First-principles data

## Ta2ZrHf3N6 [C2, monoclinic]
PET-OMAD-S (machine-learned potential) results
remark: doubtful: the cell and its end members may not have kept one structure
energy of mixing ΔE_mix (reference states: Hf2TaN3 and Zr2TaN3, both in space group Immm): -3.562 meV/atom

## Ta2Zr3HfN6 [C2, monoclinic]
PBEsol results
remark: doubtful: the cell and its end members may not have kept one structure
energy of mixing ΔE_mix (reference states: Hf2TaN3 and Zr2TaN3, both in space group Immm): -1.693 meV/atom

## HfZrTaN3 [C2/c]
HSE06 results
remark: doubtful: the cell and its end members may not have kept one structure
energy of mixing ΔE_mix (reference states: Hf2TaN3 and Zr2TaN3, both in space group Immm): -1.718 meV/atom